Calculated properties

Q: What does r2SCAN+rVV10 give for polar o-HfO2 with 6.25% of the cations replaced by Y and 1.56% of the O sites left vacant as compensation (in-plane cell vectors of the polar phase's (001) plane scaled by -2% biaxial strain, own orientation of lowest energy, one special quasi-random Hf30Y2O63 cell)?
A: The effective coordination number of Y is 6.3, the mean bond length of Y is 2.252 Å, the effective coordination number of Hf is 6.7, the mean bond length of Hf is 2.127 Å, the effective coordination number of O is 3.4 and the mean bond length of O is 2.130 Å.